formula	symmetry	method	remark	result
LaBi₃O₄Br₄	Amm2	r2SCAN+rVV10	-	calculated electronic band gap of a single layer 2.97 eV; calculated lowest single-layer direct bandgap 3.01 eV; calculated SOC-included band gap Eg of the monolayer 2.45 eV
CaMgPBr	R-3m	HSE06 hybrid DFT	-	calculated electronic band gap of a single layer 2.82 eV
C	Immm	HSE06 hybrid DFT	-	calculated electronic band gap of a single layer 1.53 eV
MnP₅O₁₅	P2₁/m	HSE06 hybrid DFT	-	calculated electronic band gap of a single layer 2.46 eV
Y2GeI2	R-3m	HSE06 hybrid DFT	-	calculated electronic band gap of a single layer 0.61 eV
C14H16CdN2O6	P21/c	HSE06 hybrid DFT	-	calculated electronic band gap of a single layer 4.87 eV
InSbSe	Cm	r2SCAN+rVV10	-	calculated electronic band gap of a single layer 1.76 eV; calculated lowest single-layer direct bandgap 1.98 eV
copper germanate	C2/m	HSE06 hybrid DFT	-	calculated electronic band gap of a single layer 3.99 eV
UBrClF	R3m	HSE06 hybrid DFT	-	calculated electronic band gap of a single layer 2.87 eV
niobium oxide dichloride	C2/m	HSE06 hybrid DFT	-	calculated electronic band gap of a single layer 1.72 eV
yttrium bromide	R-3	HSE06 hybrid DFT	-	calculated electronic band gap of a single layer 5.32 eV
samarium oxybromide	P4/nmm	HSE06 hybrid DFT	4f levels left out	calculated electronic band gap of a single layer 6.04 eV
InAsSe3	Cmc21	HSE06 hybrid DFT	-	calculated electronic band gap of a single layer 1.48 eV
NbVS₄	Pm	HSE06 hybrid DFT	-	calculated electronic band gap of a single layer 1.27 eV
C₁₄H₁₆CoO₉	P-1	HSE06 hybrid DFT	-	calculated electronic band gap of a single layer 3.70 eV
ThTe₂I₂	C2/m	HSE06 hybrid DFT	-	calculated electronic band gap of a single layer 2.23 eV